Simulation summary

The reaction Si-O + NH3 → Si-NH2 + H-O of one molecule with one Si-O bond in organosilicate glass (SiCOH) with one methyl group to three Si (modelled as Si30C10O55H30) (at one 1.61 Å bond picked as typical, with the attacked Si bonded to 4 O, and the leaving O to 2 Si at an angle of 132° to the bond, at the transition state) was studied in r2SCAN+rVV10 (remark: the glass is a bond-switching model), where its imaginary vibrational frequency with the remaining glass atoms frozen equals 388 1/cm, its d(Si–O) between the attacked and leaving atoms equals 1.98 angstrom, its Si–N_mol distance at the attacked Si equals 1.82 angstrom, its internuclear distance r from the transferred H to the N of the attacking molecule equals 1.49 angstrom and its distance of the transferred hydrogen atom from the leaving oxygen atom equals 1.06 angstrom.
Within r2SCAN+rVV10, the reaction Si-CH3 + HBr → Si-Br + CH4 of one molecule with one Si-CH3 bond in Si₂₇C₁₈O₄₅H₅₄ supercell representing low-k OSG (SiCOH) with 2 terminal methyls per 3 Si (at the transition state for a single 1.85 Å bond selected for its low TS energy, attacked Si coordinated by 3 O and 1 C, leaving C by 3 H and 1 Si at 110°, 111° and 112° to that bond) (remark: the glass is a bond-switching model) is found to have an imaginary vibrational frequency with the remaining glass atoms frozen of 150 1/cm, a d(Si–C) between the attacked and leaving atoms of 2.32 angstrom, a Si–Br_mol distance at the attacked Si of 3.11 angstrom, an internuclear distance r from the transferred H to the Br of the attacking molecule of 2.18 angstrom and a distance of the transferred hydrogen atom from the leaving carbon atom of 1.18 angstrom.
The reaction Si-O + NH3 → Si-NH2 + H-O of one molecule with one Si-O bond in bridged organosilica glass (SiCOH) with 25% CH₂ and 75% O bridges (simulated as Si₃₂C₁₆O₄₈H₃₂) (transition state for attack on a representative 1.62 Å Si–O bond, attacked Si coordinated by 4 O, leaving O by 2 Si at 144° to that bond) was studied in r2SCAN+rVV10 (remark: the glass is a bond-switching model), where its imaginary vibrational frequency with the remaining glass atoms frozen equals 190 1/cm, its d(Si–O) between the attacked and leaving atoms equals 1.98 angstrom, its Si–N_mol distance at the attacked Si equals 1.84 angstrom, its internuclear distance r from the transferred H to the N of the attacking molecule equals 1.55 angstrom and its distance of the transferred hydrogen atom from the leaving oxygen atom equals 1.04 angstrom.
Within r2SCAN+rVV10, the reaction Si-CH3 + HF → Si-F + CH4 of one molecule with one Si-CH3 bond in a-SiC:H with 42 at.% H (modeled as Si₄₀C₄₄H₆₀) (at one 1.88 Å bond picked as typical, with the attacked Si bonded to 1 H and 3 C, and the leaving C to 3 H and 1 Si at angles of 109°, 111° and 115° to the bond, at the transition state) (remark: the glass is a bond-switching model) is found to have an imaginary vibrational frequency with the remaining glass atoms frozen of 295 1/cm, a d(Si–C) between the attacked and leaving atoms of 2.32 angstrom, a Si–F_mol distance at the attacked Si of 2.57 angstrom, an internuclear distance r from the transferred H to the F of the attacking molecule of 1.46 angstrom and a distance of the transferred hydrogen atom from the leaving carbon atom of 1.19 angstrom.
Within r2SCAN+rVV10, the reaction B-O + NH3 → B-NH2 + H-O of one molecule with one B-O bond in BPSG oxide with atomic ratios B/Si = 3/14 and P/Si = 2/14 (simulation cell Si₂₈B₆P₄O₇₅) (at the transition state for a representative 1.36 Å B–O bond, attacked B coordinated by 3 O, leaving O by 1 B and 1 Si at 127° to the bond) (remark: the glass is a bond-switching model) is found to have an imaginary vibrational frequency with the remaining glass atoms frozen of 1002 1/cm, a d(B–O) between the attacked and leaving atoms of 1.65 angstrom, a B–N_mol distance at the attacked B of 1.55 angstrom, an internuclear distance r from the transferred H to the N of the attacking molecule of 1.46 angstrom and a distance of the transferred hydrogen atom from the leaving oxygen atom of 1.12 angstrom.
The reaction Si-H + NH3 → Si-NH2 + H2 of one molecule with one Si-H bond in hydrogenated amorphous silicon carbonitride (SiCN:H) with 39% H (modelled as Si36N22C28H54) (at one 1.49 Å bond picked as typical, with the attacked Si bonded to 1 H and 3 C, and the leaving H to 1 Si, at the transition state) was studied in r2SCAN+rVV10 (remark: the glass is a bond-switching model), where its imaginary vibrational frequency with the remaining glass atoms frozen equals 1074 1/cm, its d(Si–H) between the attacked and leaving atoms equals 1.96 angstrom, its Si–N_mol distance at the attacked Si equals 1.90 angstrom, its internuclear distance r from the transferred H to the N of the attacking molecule equals 1.16 angstrom and its internuclear distance r between the leaving and transferred H atoms equals 1.22 angstrom.
Within r2SCAN+rVV10, the reaction Si-N + HCl → Si-Cl + H-N of one molecule with one Si-N bond in amorphous SiOCN containing 11 atomic percent hydrogen (modeled as Si₄₀O₄₀N₁₈C₁₀H₁₄) (at one 1.69 Å bond picked for a low transition state, with the attacked Si bonded to 2 O and 2 N, and the leaving N to 1 H and 2 Si at angles of 117° and 135° to the bond, at the transition state) (remark: the glass is a bond-switching model; the highest of 2 saddles; the attacked bond doesn't fully break; a higher saddle may lie on the way) is found to have an imaginary vibrational frequency with the remaining glass atoms frozen of 113 1/cm, a d(Si–N) between the attacked and leaving atoms of 1.85 angstrom, a Si–Cl_mol distance at the attacked Si of 2.71 angstrom, an internuclear distance r from the transferred H to the Cl of the attacking molecule of 3.39 angstrom and a distance of the transferred hydrogen atom from the leaving nitrogen atom of 1.03 angstrom.
Within r2SCAN+rVV10, the reaction Si-O + NH3 → Si-NH2 + H-O of one molecule with one Si-O bond in SiO₂ glass (transition state for attack on a representative 1.63 Å Si–O bond, attacked Si coordinated by 4 O, leaving O by 2 Si at 126° to that bond) (remark: a learned potential made the glass) is found to have an imaginary vibrational frequency with the remaining glass atoms frozen of 163 1/cm, a d(Si–O) between the attacked and leaving atoms of 2.46 angstrom, a Si–N_mol distance at the attacked Si of 1.84 angstrom, an internuclear distance r from the transferred H to the N of the attacking molecule of 1.08 angstrom and a distance of the transferred hydrogen atom from the leaving oxygen atom of 1.46 angstrom.
Within r2SCAN+rVV10, the reaction B-N + HF → B-F + H-N of one molecule with one B-N bond in amorphous SiBCN containing 8 atomic percent hydrogen (modeled as Si₂₈B₂₄N₅₄C₈H₁₀) (at one 1.44 Å bond picked for a low transition state, with the attacked B bonded to 3 N, and the leaving N to 1 H, 1 B and 1 Si at angles of 116° and 118° to the bond, at the transition state) (remark: the glass is a bond-switching model; the highest of 2 saddles; the attacked bond doesn't fully break) is found to have an imaginary vibrational frequency with the remaining glass atoms frozen of 272 1/cm, a d(B–N) between the attacked and leaving atoms of 1.49 angstrom, a B–F_mol distance at the attacked B of 2.49 angstrom, an internuclear distance r from the transferred H to the F of the attacking molecule of 1.09 angstrom and a distance of the transferred hydrogen atom from the leaving nitrogen atom of 1.47 angstrom.
The reaction Si-N + H2 → Si-H + H-N of one molecule with one Si-N bond in hydrogenated amorphous silicon nitride (a-SiN:H, 20 at.% H, Si₄₄N₆₂H₂₆ supercell) (transition state at one 1.88 Å bond chosen for its low TS energy, attacked Si coordinated by 4 N, leaving N by 3 Si at 119° and 129° to that bond) was studied in r2SCAN+rVV10 (remark: the glass is a bond-switching model), where its imaginary vibrational frequency with the remaining glass atoms frozen equals 320 1/cm, its d(Si–N) between the attacked and leaving atoms equals 2.64 angstrom, its distance between the attacked Si and the attacking H of the molecule equals 1.87 angstrom, its distance of the transferred hydrogen from the incoming molecule's attacking hydrogen equals 0.81 angstrom and its distance of the transferred hydrogen atom from the leaving nitrogen atom equals 1.81 angstrom.
The reaction Si-N + H2 → Si-H + H-N of one molecule with one Si-N bond in silicon-rich hydrogenated amorphous silicon nitride (SiN:H) with 13% H (modelled as Si52N56H16) (at one 1.85 Å bond picked for a low transition state, with the attacked Si bonded to 4 N, and the leaving N to 3 Si at angles of 110° and 131° to the bond, at the transition state) was studied in r2SCAN+rVV10 (remark: the glass is a bond-switching model), where its imaginary vibrational frequency with the remaining glass atoms frozen equals 833 1/cm, its d(Si–N) between the attacked and leaving atoms equals 2.15 angstrom, its distance between the attacked Si and the attacking H of the molecule equals 1.78 angstrom, its distance of the transferred hydrogen from the incoming molecule's attacking hydrogen equals 0.88 angstrom and its distance of the transferred hydrogen atom from the leaving nitrogen atom equals 1.51 angstrom.
The reaction Si-C + H2 → Si-H + H-C of one molecule with one Si-C bond in H-free amorphous silicon oxycarbide with 9 at.% C (Si₄₂C₁₀O₆₄ model) (at one 2.05 Å bond picked for a low transition state, with the attacked Si bonded to 2 O and 2 C, and the leaving C to 4 Si at angles of 100°, 101° and 113° to the bond, at the transition state) was studied in r2SCAN+rVV10 (remark: the glass is a bond-switching model; other bonds change too), where its imaginary vibrational frequency with the remaining glass atoms frozen equals 804 1/cm, its d(Si–C) between the attacked and leaving atoms equals 2.80 angstrom, its distance between the attacked Si and the attacking H of the molecule equals 1.72 angstrom, its distance of the transferred hydrogen from the incoming molecule's attacking hydrogen equals 0.88 angstrom and its distance of the transferred hydrogen atom from the leaving carbon atom equals 1.73 angstrom.